DFT results

HSE06 hybrid DFT run on SnZnLa (P6₃/mmc), barium incorporated on the lanthanum sublattice (site 1 of 2), 1 in every 12 substituted finished: density of states within about 0.4 eV of the Fermi level = 0.144 states/eV per atom
HSE06 hybrid DFT run on PdZnIn4 (P4/mmm), Tl substituting for In, 1 in 16 finished: density of states within about 0.4 eV of the Fermi level = 0.288 states/eV per atom